α-cristobalite SiO₂(101) surface with 4.9 single silanols/nm², etch step (*CH2)2(*O)SiF + H2O(g) → (*CH2)2SiF(OH) + *OH (H2O breaking the Si-O back bond; CH2 in place of two of the site's O neighbours), supercell cross-section 1.63 nm² by r2SCAN+rVV10 → zero-point correction to the activation barrier (from the adsorbed state) -0.06 eV, zero-point correction to the transition-state energy (relative to the separated reactants) 0.03 eV, zero-point correction to the adsorption energy before reaction 0.09 eV, zero-point correction to the reaction energy (from the separated reactants to the product) 0.11 eV